{"compound": "N diffusion away from the bulk at the Al-terminated Al3Ta(110) surface", "system": "least strongly bound atom of the N adlayer (4.3 nm⁻², 3 per cell), from its lowest-energy site within 2.15 Å below the surface to its lowest-energy adsorption site, other adatoms remaining on the surface", "method": "r²SCAN+rVV10 on rescaled rev-vdW-DF2 geometries", "remark": "not checked against measurements", "ZPE-uncorrected overall barrier [eV]": 1.17}
{"compound": "clean (1-102) face of α-phase Al2O3", "system": "etch step *Al + *OH + HF(g) → *Al-F + H2O(g) (HF turning OH into H2O; once the site has reacted with 1 HF), simulation cell of 1.22 nm²", "method": "HSE06-D3(BJ)//r²SCAN+rVV10", "remark": "not checked against measurements; a better way to the gas may need less; a lower path may exist", "maximum energy increase from any state to any later state along the reaction path, counting desorption [eV]": 3.28}
{"compound": "OH-terminated SiO2(101) (α-cristobalite, single silanols, 4.9 OH nm⁻²)", "system": "etch step (*CH2)(*O)2SiF + HF(g) + NH3(g) → (*CH2)(*O)SiF2 + *OH + NH3(g) (HF breaking the Si-O back bond, with NH3 as the proton's relay; CH2 in place of one of the site's O neighbours), simulation cell of 1.63 nm²", "method": "r²SCAN+rVV10", "remark": "this method missed its lab check on barriers; a better way to the gas may need less; a higher saddle may lie on the way; a proton is already shared or passed in the adsorbed state", "maximum energy increase from any state to any later state along the reaction path, counting desorption [eV]": 2.01}
{"compound": "hydroxylated monoclinic HfO2(-111), with 2.3 terminal OH and 2.3 bridging OH per nm²", "system": "reaction O-H* + CoCp(CO)2 → O-Co(CO)2* + CpH (first ligand exchange), 1.31 nm² cell", "method": "RPBE//r²SCAN+rVV10", "remark": "r2SCAN+rVV10 missed its lab check on barriers; a spin crossing wasn't calculated; the barrier may be largely the molecule's release from another site", "energetic span δE, max(E_j − E_i) with state j after state i, desorption included [eV]": 2.47}
{"compound": "outward diffusion of C at the Al-terminated γ-TiAl(110) surface", "system": "indices of the four-atom cell, 1.5 C atoms/nm², from its most stable site 2.15 to 5 Å deep to that up to 2.15 Å deep", "method": "r²SCAN+rVV10 on rescaled rev-vdW-DF2 geometries", "remark": "not checked against measurements; the slab may have a lower magnetic state; a whole plane shifted sideways, so it may depend on the slab's size", "ZPE-uncorrected overall barrier [eV]": 2.49}
{"compound": "carbon diffusion from below toward the Mo(100) surface", "system": "θ_C = 1.3 nm⁻², IS: lowest subsurface minimum at depth ≤ 2.15 Å, FS: lowest on-surface minimum", "method": "r²SCAN+rVV10 on rescaled rev-vdW-DF2 geometries", "remark": "the same calculation in rev-vdW-DF2 missed its lab check", "ZPE-uncorrected overall barrier [eV]": 2.26}
{"compound": "migration of the B atom deeper into Ru at its (10-11) surface", "system": "θ_B = 1.5 atoms/nm², lowest surface minimum → lowest subsurface minimum ≤ 2.15 Å deep", "method": "BEEF-vdW on rescaled rev-vdW-DF2 geometries", "remark": "not checked against measurements", "ZPE-uncorrected overall barrier [eV]": 1.77}
{"compound": "(10-14) MgCl2", "system": "ligand transfer Cl* + Si(CH3)3(NMe2) → NMe2* + SiCl(CH3)3, which hands NMe2 to a top Mg atom (originally bonded to 5 Cl), surface area of 1.56 nm² per cell", "method": "RPBE//r²SCAN+rVV10", "remark": "r2SCAN+rVV10 missed its lab check on barriers; includes a rearrangement after desorption", "highest overall barrier between any state and a later state, with the desorption step counted [eV]": 2.29}
{"compound": "AlN(10-10) terminated by Al–NH2 and N–H groups (one per surface Al and N, respectively)", "system": "reaction N-AlMeCl* + H → N-AlMe* + HCl (ligand's removal by a hydrogen atom; following N-H* + AlMe2Cl → N-AlMeCl* + CH4; the grafted Al is bonded to one N and one NH2 of the surface), in-plane supercell area of 0.93 nm²", "method": "HSE06-D3(BJ)//r²SCAN+rVV10", "remark": "not checked against measurements; a lower path may exist; includes a rearrangement after desorption; no saddle was found", "overall barrier height including desorption, max(E_j − E_i) over all states i and later states j [eV]": 1.42}
{"compound": "β-ZrF4(-111) surface", "system": "ligand transfer F* + HCOOH → HCOO* + HF, which hands HCOO to a top Zr atom (originally bonded to 6 F), surface area of 1.80 nm² per cell", "method": "r²SCAN+rVV10", "remark": "this method missed its lab check on barriers; the barrier may be largely the molecule's release from another site; the product has a lower form; the saddle may be that of another motion", "highest overall barrier between any state and a later state, with the desorption step counted [eV]": 1.92}
{"compound": "outward diffusion of H at the ferromagnetic Ni(111) surface", "system": "10.5 hydrogen adatoms per square nanometer (5 per cell), all left on the surface but the most weakly bound, which reaches its best buried site no deeper than 2.15 Å from its best site 2.15 to 4.3 Å down", "method": "rev-vdW-DF2", "remark": "not checked against measurements", "ZPE-uncorrected overall barrier [eV]": 0.44, "ΔE_ZPE (transition state minus initial state) [eV]": 0.05, "prefactor of the rate constant at 300 °C [s⁻¹]": 8.1e+12}
{"compound": "outward diffusion of H at the ferromagnetic Co(0001) surface", "system": "the most weakly bound atom of an adsorbed layer of 10.5 H atoms/nm² (5 per cell), with the others left on the surface, from its most stable site 2.15 to 4.3 Å deep to that up to 2.15 Å deep", "method": "RPBE on rescaled rev-vdW-DF2 geometries", "remark": "not checked against measurements", "ZPE-uncorrected overall barrier [eV]": 0.60}
{"compound": "near-surface diffusion of F deeper into Si/Ti-terminated TiSi(210)", "system": "axes b < c < a, 1.0 F atoms/nm², from its most stable site on the surface to that up to 2.15 Å deep", "method": "RPBE on rescaled rev-vdW-DF2 geometries", "remark": "not checked against measurements", "ZPE-uncorrected overall barrier [eV]": 3.45}
{"compound": "fivefold-coordinated site on GaF3(01-12)", "system": "ligand transfer F* + TiCl4 → Cl* + TiFCl3, which hands Cl to a top Ga atom (originally bonded to 5 F), surface area of 2.01 nm² per cell", "method": "ωB97M-V//r²SCAN+rVV10", "remark": "r2SCAN+rVV10 missed its lab check on barriers; a more strongly bound state lies off this path; no saddle was found; the ligand ends on another atom", "highest overall barrier between any state and a later state, with the desorption step counted [eV]": 1.07}
{"compound": "F in-diffusion at θ-CuAl2(001) (Al termination)", "system": "θ_F = 1.4 atoms/nm², lowest surface minimum → lowest subsurface minimum ≤ 2.15 Å deep", "method": "rev-vdW-DF2", "remark": "not checked against measurements; not fully relaxed", "ZPE-uncorrected overall barrier [eV]": 2.14, "ΔE_ZPE (transition state minus initial state) [eV]": -0.02, "prefactor of the rate constant at 300 °C [s⁻¹]": 2.4e+12}
{"compound": "F diffusion away from the bulk at the Si-terminated IrSi(011) surface", "system": "cell axes b < a < c, 1.3 F per nm², starting at the favoured site 2.15–4.3 Å deep and ending at the favoured site ≤ 2.15 Å deep", "method": "r²SCAN+rVV10 on rescaled rev-vdW-DF2 geometries", "remark": "not checked against measurements; a whole plane shifted sideways, so it may depend on the slab's size", "ZPE-uncorrected overall barrier [eV]": 0.48}
{"compound": "a-Si3N4 (NH2 areal density = 4.3 nm⁻², NH areal density = 4.3 nm⁻²)", "system": "etch step (*N)SiF3 + HF(g) + HF(g) → *NH + HF(g) + SiF4(g) (HF breaking the last Si-N back bond, with a second HF as the proton's relay; once the site has reacted with 2 HF), Si site with initial Si-F bond lengths of 1.57, 1.58 and 1.59 Å and Si-N of 1.68 Å, cleavage of the 1.68 Å bond, 1.16 nm² surface cell", "method": "r²SCAN+rVV10", "remark": "this method missed its lab check on barriers; a barrierless path may exist; a better way to the gas may need less; a higher saddle may lie on the way; a proton is already shared or passed in the adsorbed state; its edge-sharing tetrahedra may be unusually reactive; one patch of a glass that a learned potential made; one site of one small amorphous model; the reference surface relaxed to a lower form; the saddle covers only a later part of the step; the surface is metastable, as it has a lower form", "maximum energy increase from any state to any later state along the reaction path, counting desorption [eV]": 1.31}
{"compound": "N migration (inward) at ScSi(010) (Sc termination)", "system": "c < a < b axes, N loading 10.3 atoms/nm² (6 per cell), one atom—the most weakly bound—going from its preferred surface site to its preferred site ≤ 2.15 Å deep, rest of the layer on the surface", "method": "rev-vdW-DF2", "remark": "not checked against measurements", "ZPE-uncorrected overall barrier [eV]": 1.71, "ΔE_ZPE (transition state minus initial state) [eV]": -0.02, "prefactor of the rate constant at 300 °C [s⁻¹]": 7.2e+12}
{"compound": "(100) LiF", "system": "ligand transfer F* + PCl3 → Cl* + PFCl2, which hands Cl to a top Li atom (originally bonded to 5 F), surface area of 1.18 nm² per cell", "method": "RPBE//r²SCAN+rVV10", "remark": "r2SCAN+rVV10 missed its lab check on barriers; the product has a lower form; the saddle covers only part of the step", "highest overall barrier between any state and a later state, with the desorption step counted [eV]": 1.71}
{"compound": "hydroxylated bixbyite In2O3(111), with 3.4 bridging OH per nm²", "system": "reaction O-H* + SiH3(NiPr2) → O-SiH3* + HNiPr2 (first ligand exchange), 1.78 nm² cell", "method": "RPBE//r²SCAN+rVV10", "remark": "r2SCAN+rVV10 missed its lab check on barriers; a barrierless path may exist; a lower path may exist; the path ends above the lowest product, and the step's own rise may be far lower; the saddle may be that of another motion", "energetic span δE, max(E_j − E_i) with state j after state i, desorption included [eV]": 0.81}
{"compound": "SnF4(001)", "system": "ligand transfer F* + BCl3 → Cl* + BFCl2, which hands Cl to a top Sn atom (originally bonded to 6 F; already with 2 Cl in place of as many F), 1.65 nm² cell", "method": "RPBE//r²SCAN+rVV10", "remark": "r2SCAN+rVV10 missed its lab check on barriers; includes a rearrangement after desorption", "highest overall barrier between any state and a later state, with the desorption step counted [eV]": 0.91}
{"compound": "Re(0001) with a terrace Br density of 3.8 per nm²", "system": "etch step *ReBr3 + *Br → ReBr4(g) (the Re is an adatom, and takes Br from the terrace), surface area of 1.05 nm² per cell", "method": "r²SCAN+rVV10", "remark": "not checked against measurements; other bonds change too; the open-shell product is less sure", "highest overall barrier between any state and a later state, with the desorption step counted [eV]": 6.74}
{"compound": "bare (110) facet of GaP", "system": "etch step *Ga + *PH2 + HCl(g) → *Ga-Cl + PH3(g) (HCl turning PH2 into PH3; once the site has reacted with 2 HCl), surface area of 1.25 nm² per cell", "method": "r²SCAN+rVV10", "remark": "not checked against measurements; a better way to the gas may need less; a lower path may exist; the saddle may be that of another motion", "highest overall barrier between any state and a later state, with the desorption step counted [eV]": 1.09}
{"compound": "(111) CaF2", "system": "ligand transfer F* + TiCl4 → Cl* + TiFCl3, which hands Cl to a top Ca atom (originally bonded to 7 F), surface area of 1.52 nm² per cell", "method": "ωB97M-V//r²SCAN+rVV10", "remark": "r2SCAN+rVV10 missed its lab check on barriers; a higher saddle may lie on the way; a more strongly bound state lies off this path", "highest overall barrier between any state and a later state, with the desorption step counted [eV]": 1.06}